Computed values

Formula & Symmetry & System & Method & Remark & Result \\
\hline
beta-Si3N4 & P6_3/m, #176 & N vacancy next to substitutional Ti on the Si site, on the N site with 3 Si neighbours at a mean 1.73 Å, net spin 1 μB at charge 0 and 0 μB at charge -1 & r²SCAN + one-dimensional multiphonon theory with HSE06 coupling & other routes probably dominate; such values missed their lab check badly, and real capture can be far faster & electron trapping cross-section at 300 K, direct multiphonon mechanism, trap charge 0 before capture 1.4e-23 cm² \\
wurtzite AlN & P63mc & Ga on Al's site next to a vacancy of N, net spin 0 μB at charge +1 and 1 μB at charge 0 & r²SCAN + one-dimensional multiphonon theory with HSE06 coupling & from an extrapolated curve; other routes probably dominate; such values missed their lab check badly, and real capture can be far faster & electron trapping cross-section at 300 K, direct multiphonon mechanism, trap charge +1 before capture 4.1e-16 cm² \\
monoclinic HfO2 & P21/c & Y on Hf's site next to interstitial H, net spin 1 μB at charge -1 and 0 μB at charge -2, in a metastable form at charge -1 & HSE06 + one-dimensional multiphonon theory & one charge is never the lowest (negative U); the pair isn't bound at some charges; depends on where the coupling is taken; such values missed their lab check badly, and real capture can be far faster & electron trapping cross-section at 300 K, direct multiphonon mechanism, trap charge -1 before capture 3.5e-18 cm²; electron trapping cross-section at 150 K, direct multiphonon mechanism, trap charge -1 before capture 3.2e-19 cm²; electron trapping cross-section at 450 K, direct multiphonon mechanism, trap charge -1 before capture 1.3e-17 cm²; electron trapping coefficient at 300 K via direct multiphonon emission, trap charge state -1 prior to capture 3.3e-11 cm³/s; activation energy of the electron capture cross-section near 300 K, charge state -1 0.09 eV \\
diamond cubic Si & - & interstitial Cr atom next to Ga at a substitutional site, net spin 4 μB at charge +1 and 5 μB at charge 0 & HISS + one-dimensional multiphonon theory with HSE06 coupling & the carrier changes its orbital on the way; from an extrapolated curve; other routes probably dominate; such values missed their lab check badly, and real capture can be far faster & hole trapping cross-section at 300 K, direct multiphonon mechanism, trap charge 0 before capture 2e-18 cm² \\
InGaZnO4 & P2/m, #10 & Zn vacancy next to substitutional Sn on the Ga site, with its cations ordered, net spin 1 μB at charge +2 and 0 μB at charge +1 & r²SCAN + one-dimensional multiphonon theory with HSE06 coupling & one charge is never the lowest (negative U); from an extrapolated curve; other routes probably dominate; such values missed their lab check badly, and real capture can be far faster & electron trapping cross-section at 300 K, direct multiphonon mechanism, trap charge +2 before capture 7.8e-15 cm² \\
Cu2O & Pn-3m & interstitial H, net spin 1 μB at charge 0 and 0 μB at charge -1, in a metastable form at charge -1 & DD-r²SCAN + one-dimensional multiphonon theory with HSE06 coupling & such values missed their lab check badly, and real capture can be far faster & electron trapping cross-section at 300 K, direct multiphonon mechanism, trap charge 0 before capture 1.7e-17 cm² \\
zinc-blende SiGe & F-43m & Ga on Si's site next to interstitial H, an ordered alloy, net spin 1 μB at charge -1 and 0 μB at charge -2, in a metastable form at charge -1 & DD-r²SCAN + one-dimensional multiphonon theory with HSE06 coupling & one charge is never the lowest (negative U); the pair isn't bound at some charges; depends on the cell's size; from an extrapolated curve; other routes probably dominate; such values missed their lab check badly, and real capture can be far faster & hole trapping cross-section at 300 K, direct multiphonon mechanism, trap charge -2 before capture 2.6e-18 cm² \\
monoclinic Ga2O3 & - & interstitial H atom next to substitutional Ti on the Ga site, on the Ga site with 6 O neighbours at a mean 2.00 Å, net spin 0 μB at charge +2 and 1 μB at charge +1, in a metastable form at charge +1 & HISS + one-dimensional multiphonon theory with HSE06 coupling & the pair isn't bound at some charges; other routes probably dominate; such values missed their lab check badly, and real capture can be far faster & electron trapping cross-section at 300 K, direct multiphonon mechanism, trap charge +2 before capture 2e-17 cm² \\
rutile SnO2 & P42/mnm & Ag on Sn's site, net spin 0 μB at charge +1 and 1 μB at charge 0 & DD-r²SCAN + one-dimensional multiphonon theory with HSE06 coupling & a lower electronic state was found; from an extrapolated curve; other routes probably dominate; such values missed their lab check badly, and real capture can be far faster & electron trapping cross-section at 300 K, direct multiphonon mechanism, trap charge +1 before capture 1.3e-22 cm² \\
ordered Hf0.5Zr0.5O2 & Pc, #7 & substitutional Rh on the Hf site, net spin 0 μB at charge -3 and 1 μB at charge -4, in a metastable form at charge -3 & HSE06 + one-dimensional multiphonon theory & it has rearranged away from the named sites; one charge is never the lowest (negative U); the repulsion is overstated; such values missed their lab check badly, and real capture can be far faster & electron trapping cross-section at 300 K, direct multiphonon mechanism, trap charge -3 before capture 1.7e-21 cm²; electron trapping cross-section at 150 K, direct multiphonon mechanism, trap charge -3 before capture 2.3e-23 cm²; electron trapping cross-section at 450 K, direct multiphonon mechanism, trap charge -3 before capture 1.4e-20 cm²; electron trapping coefficient at 300 K via direct multiphonon emission, trap charge state -3 prior to capture 1.5e-14 cm³/s; activation energy of the electron capture cross-section near 300 K, charge state -3 0.14 eV \\
4H-SiC & P6_3mc, #186 & interstitial F atom next to Si on the C site, on the hexagonal site of C, net spin 1 μB at charge 0 and 0 μB at charge -1 & DD-r²SCAN + one-dimensional multiphonon theory with HSE06 coupling & one charge is never the lowest (negative U); such values missed their lab check badly, and real capture can be far faster & electron trapping cross-section at 300 K, direct multiphonon mechanism, trap charge 0 before capture 1.1e-21 cm² \\
α-Al2O3 & R-3c & interstitial Ni, net spin 1 μB at charge -1 and 0 μB at charge -2 & DD-r²SCAN + one-dimensional multiphonon theory with HSE06 coupling & one charge is never the lowest (negative U); one vibration describes it poorly; the carrier changes its orbital on the way; such values missed their lab check badly, and real capture can be far faster & electron trapping cross-section at 300 K, direct multiphonon mechanism, trap charge -1 before capture 2.6e-15 cm² \\
zinc blende CdTe & - & substitutional Ge on the Cd site, net spin 1 μB at charge +1 and 0 μB at charge 0 & DD-r²SCAN + one-dimensional multiphonon theory with HSE06 coupling & from an extrapolated curve; other routes probably dominate; such values missed their lab check badly, and real capture can be far faster & electron trapping cross-section at 300 K, direct multiphonon mechanism, trap charge +1 before capture 7.1e-18 cm² \\
rutile TiO2 & P42/mnm & Mo on Ti's site, net spin 2 μB at charge 0 and 3 μB at charge -1, in a metastable form at charge 0 & r²SCAN + one-dimensional multiphonon theory with HSE06 coupling & the carrier changes its orbital on the way; depends on the cell's size; other routes probably dominate; such values missed their lab check badly, and real capture can be far faster & electron trapping cross-section at 300 K, direct multiphonon mechanism, trap charge 0 before capture 2.9e-18 cm² \\
HfSiO4 & I4_1/amd, #141 & substitutional B on the Si site, net spin 1 μB at charge 0 and 0 μB at charge -1 & HSE06 + one-dimensional multiphonon theory & the carrier moves to other atoms on the way, and a lower barrier may exist; near or past the s-wave limit, so it only shows fast capture; such values missed their lab check badly, and real capture can be far faster & hole trapping cross-section at 300 K, direct multiphonon mechanism, trap charge -1 before capture 8e-13 cm²; hole trapping cross-section at 150 K, direct multiphonon mechanism, trap charge -1 before capture 1.5e-12 cm²; hole trapping cross-section at 450 K, direct multiphonon mechanism, trap charge -1 before capture 5.5e-13 cm²; direct multiphonon rate coefficient for hole capture at T = 300 K into the defect with initial charge q = -1 5e-06 cm³/s; E_a(σ_p) near 300 K, q = -1 before capture -0.02 eV \\
Si2N2O & Cmc2_1, #36 & substitutional Ge on the Si site, net spin 0 μB at charge 0 and 1 μB at charge -1 & HISS + one-dimensional multiphonon theory with HSE06 coupling & one charge is never the lowest (negative U); from an extrapolated curve; such values missed their lab check badly, and real capture can be far faster & electron trapping cross-section at 300 K, direct multiphonon mechanism, trap charge 0 before capture 9.2e-19 cm² \\